DFT results

Crystal, Space group, Case, Theory, Remark, Result
C2H4Bi4, Cc, -, rVV10, -, crystal density 6.742 g/cm³; mean nearest-neighbor separation 1.740 Å; unit-cell parameter a 5.312 Å; lattice constant b 16.53 Å; lattice parameter c 9.714 Å; lattice angle β of the conventional cell 93.77 degrees
WSn4C5, P3m1, -, r2SCAN meta-GGA, -, crystal density 7.737 g/cm³; mean nearest-neighbor separation 2.129 Å; unit-cell parameter a 3.494 Å; lattice parameter c 14.59 Å; ⟨d⟩ from the Sn site to its 4 NNs 2.172 Å
MnPt7, I4/mmm, +1.5% uniaxial deformation along [001], DFT (PBEsol), -, crystal density 19.83 g/cm³; ⟨ε⊥⟩ -0.552 %
Sn3S4Te2, P3m1, -, r²SCAN+D3(BJ), -, crystal density 5.259 g/cm³; mean nearest-neighbor separation 2.675 Å; unit-cell parameter a 3.797 Å; lattice parameter c 18.70 Å; mean first-shell distance ⟨R⟩ for the Sn site 2.615 Å
PtZn2Ga, P63/mmc, -, r2SCAN meta-GGA, -, crystal density 10.48 g/cm³; mean nearest-neighbor separation 2.533 Å; unit-cell parameter a 4.244 Å; lattice parameter c 8.031 Å; ⟨d⟩ from the Ga site to its 3 NNs 2.451 Å
ScAgHfSe4, Imma, -, r2SCAN meta-GGA, -, crystal density 6.132 g/cm³; mean nearest-neighbor separation 2.624 Å; unit-cell parameter a 7.864 Å; lattice constant b 7.949 Å; lattice parameter c 11.21 Å; ⟨d⟩ from the Hf site to its 6 NNs 2.678 Å
HgIn2PbI3Cl, P1, "P1-ordered, unlike-pair fraction 40%", r2SCAN meta-GGA, -, crystal density 5.871 g/cm³; mean nearest-neighbor separation 3.111 Å; unit-cell parameter a 7.385 Å; lattice constant b 9.249 Å; lattice parameter c 9.986 Å
TaNbIr, Fmmm, -, r2SCAN meta-GGA, -, crystal density 14.83 g/cm³; mean nearest-neighbor separation 2.692 Å; unit-cell parameter a 5.284 Å; lattice constant b 8.763 Å; lattice parameter c 9.018 Å; ⟨d⟩ from the Ir site to its 10 NNs 2.702 Å
YFe2C2, I4/mmm, -, DFT (PBEsol), -, crystal density 6.807 g/cm³; mean nearest-neighbor separation 2.097 Å; unit-cell parameter a 3.413 Å; lattice parameter c 9.406 Å; ⟨d⟩ from the Y site to its 22 NNs 3.001 Å
CrZn3Se4, P-43m, "AFM, alternating (111) planes", DFT (PBEsol), -, crystal density 5.259 g/cm³; mean nearest-neighbor separation 2.477 Å
C4H12F4O2Te2Sn2, P-1, -, HSE06+D3, -, crystal density 3.262 g/cm³; mean nearest-neighbor separation 1.436 Å; unit-cell parameter a 6.024 Å; lattice constant b 7.476 Å; lattice parameter c 8.124 Å; mean first-shell distance ⟨R⟩ for the Te site 1.880 Å
LuTeSe2O, P4/nmm, -, r2SCAN meta-GGA, -, crystal density 7.257 g/cm³; mean nearest-neighbor separation 2.494 Å; unit-cell parameter a 3.993 Å; lattice parameter c 13.68 Å; ⟨d⟩ from the Lu site to its 4 NNs 2.254 Å
Li3NpSe4, Fmmm, -, DFT (PBEsol), -, crystal density 5.798 g/cm³; mean nearest-neighbor separation 2.672 Å; unit-cell parameter a 7.757 Å; lattice constant b 10.75 Å; lattice parameter c 15.76 Å; ⟨d⟩ from the Se site to its 6 NNs 2.739 Å
Y3TaS7, Cmcm, -, r2SCAN meta-GGA, -, crystal density 4.379 g/cm³; mean nearest-neighbor separation 2.545 Å; unit-cell parameter a 8.866 Å; lattice constant b 12.64 Å; lattice parameter c 9.099 Å; mean first-shell distance ⟨R⟩ for the S site 2.615 Å
LuTaSe4, P2/c, -, r2SCAN meta-GGA, -, crystal density 7.576 g/cm³; mean nearest-neighbor separation 2.564 Å; unit-cell parameter a 6.473 Å; lattice constant b 6.946 Å; lattice parameter c 6.726 Å; lattice angle β of the conventional cell 103.1 degrees
Ba2Zr2S5, P4/mmm, -, r2SCAN meta-GGA, -, crystal density 4.403 g/cm³; mean nearest-neighbor separation 2.687 Å; unit-cell parameter a 5.033 Å; lattice parameter c 9.194 Å; ⟨d⟩ from the S site to its 2 NNs 2.503 Å
W2Cu5Pt7Au2, I-42m, -, r2SCAN meta-GGA, -, crystal density 17.41 g/cm³; mean nearest-neighbor separation 2.703 Å; unit-cell parameter a 5.451 Å; lattice parameter c 15.69 Å; ⟨d⟩ from the Au site to its 12 NNs 2.756 Å
V15Mn, Cmmm, -, r2SCAN meta-GGA, -, crystal density 6.507 g/cm³; mean nearest-neighbor separation 2.539 Å; unit-cell parameter a 5.932 Å; lattice constant b 8.396 Å; lattice parameter c 8.394 Å; ⟨d⟩ from the Mn site to its 8 NNs 2.531 Å
Zr4TiSe5, C2/m, -, r2SCAN meta-GGA, -, crystal density 6.245 g/cm³; mean nearest-neighbor separation 2.639 Å; unit-cell parameter a 11.58 Å; lattice constant b 5.310 Å; lattice parameter c 7.401 Å; lattice angle β of the conventional cell 109.3 degrees
SrNbAsO2, P4/mmm, -, r2SCAN meta-GGA, -, crystal density 5.495 g/cm³; mean nearest-neighbor separation 2.326 Å; unit-cell parameter a 4.097 Å; lattice parameter c 5.175 Å; ⟨d⟩ from the As site to its 2 NNs 2.587 Å
Li3AcAs2, P-3m1, -, DFT (PBEsol), -, crystal density 5.530 g/cm³; mean nearest-neighbor separation 2.732 Å; unit-cell parameter a 4.385 Å; lattice parameter c 7.171 Å; ⟨d⟩ from the As site to its 4 NNs 2.631 Å
V2ReS6, Cm, -, r²SCAN+D3(BJ), -, crystal density 5.264 g/cm³; mean nearest-neighbor separation 2.337 Å; unit-cell parameter a 5.427 Å; lattice constant b 9.402 Å; lattice parameter c 6.208 Å; lattice angle β of the conventional cell 106.9 degrees
Mn3PtPd2, P4/mmm, -, DFT (PBEsol), not the ground state, crystal density 10.98 g/cm³; mean nearest-neighbor separation 2.669 Å; unit-cell parameter a 2.922 Å; lattice parameter c 10.14 Å; ⟨d⟩ from the Pt site to its 8 NNs 2.672 Å
Cr4IrCoSi2, P-4m2, -, r2SCAN meta-GGA, doubtful, crystal density 8.628 g/cm³; mean nearest-neighbor separation 2.474 Å; unit-cell parameter a 4.062 Å; lattice parameter c 6.011 Å; mean first-shell distance ⟨R⟩ for the Cr site 2.669 Å
Au6Si, R-3, -, DFT (PBEsol), -, crystal density 17.09 g/cm³; mean nearest-neighbor separation 2.588 Å; unit-cell parameter a 11.81 Å; lattice parameter c 2.919 Å; ⟨d⟩ from the Si site to its 8 NNs 2.671 Å
Nb3Mo5, P4/mmm, -, r2SCAN meta-GGA, -, crystal density 9.585 g/cm³; mean nearest-neighbor separation 2.749 Å; unit-cell parameter a 3.198 Å; lattice parameter c 12.85 Å; ⟨d⟩ from the Nb site to its 14 NNs 2.963 Å
RuMo5Cu2, P-6m2, -, DFT (PBEsol), -, crystal density 10.21 g/cm³; mean nearest-neighbor separation 2.662 Å; unit-cell parameter a 2.689 Å; lattice parameter c 18.37 Å; ⟨d⟩ from the Mo site to its 12 NNs 2.771 Å
Ti5Mo4Ru, P4/mmm, -, r2SCAN meta-GGA, -, crystal density 7.803 g/cm³; mean nearest-neighbor separation 2.701 Å; unit-cell parameter a 3.121 Å; lattice parameter c 15.82 Å; ⟨d⟩ from the Ru site to its 8 NNs 2.679 Å
C12H8AgN5Te3, C2, -, r²SCAN+D3(BJ), -, crystal density 2.858 g/cm³; mean nearest-neighbor separation 1.320 Å; unit-cell parameter a 24.64 Å; lattice constant b 6.702 Å; lattice parameter c 5.027 Å; lattice angle β of the conventional cell 93.42 degrees
Ti3Hf3C4, P3m1, -, r2SCAN meta-GGA, -, crystal density 8.699 g/cm³; mean nearest-neighbor separation 2.162 Å; unit-cell parameter a 3.188 Å; lattice parameter c 15.77 Å; mean first-shell distance ⟨R⟩ for the Hf site 2.296 Å
Cd2LaAuTe4, P2/m, -, r2SCAN meta-GGA, -, crystal density 7.431 g/cm³; mean nearest-neighbor separation 2.956 Å; unit-cell parameter a 7.531 Å; lattice constant b 4.429 Å; lattice parameter c 7.574 Å; lattice angle β of the conventional cell 108.7 degrees
LaRu12B6, R-3m, -, DFT (PBEsol), -, crystal density 10.07 g/cm³; mean nearest-neighbor separation 2.238 Å; unit-cell parameter a 10.01 Å; lattice parameter c 8.078 Å; mean first-shell distance ⟨R⟩ for the Ru site 2.224 Å